Simulation summary

At the HSE06 level, In_i near the amorphous SiO2/amorphous InGaZnO4 interface, model 2 (host a-SiO2, depth from interface 2: 3.7 Å, bonded neighbors: 4 O at q = +3, 1 O at q = +1) (remark: one site in one model; one charge is only metastable; includes a wider rearrangement of the stack; not converged with the cell's size; an unsure charge correction; this method missed its lab check) shows a transition level above valence band of amorphous InGaZnO4 (+3/+2) of 3.21 eV, a transition level below conduction band of amorphous InGaZnO4 (+3/+2) of -0.58 eV, a transition level above valence band of amorphous SiO2 (+3/+2) of 4.13 eV and a transition level below conduction band of amorphous SiO2 (+3/+2) of 3.34 eV.
According to HSE06, oxygen vacancy with incorporated selenium near the interface between amorphous Al2O3 and the amorphous InGaZnO4 beneath it (at a depth of 0.2 Å in amorphous InGaZnO4 from interface 1) (remark: one site in one model; the glass itself may hold the carrier; its depth differs with its charge; this method missed its lab check) has a transition level above valence band of amorphous InGaZnO4 (+2/0) of 2.32 eV.
According to r²SCAN, O interstitial near the amorphous HfO2/amorphous InGaZnO4 interface (1.6 Å inside amorphous InGaZnO4 from interface 1, coordinated by 1 In, 1 O and 1 Zn in the 0 charge state and by 1 Hf, 1 In and 1 Zn in the -2 state) (remark: one site in one model; a metastable level in HSE06; the glass itself may hold the carrier; the same calculation in HSE06 missed its lab check) has a transition level above valence band of amorphous InGaZnO4 (0/-1) of 1.37 eV.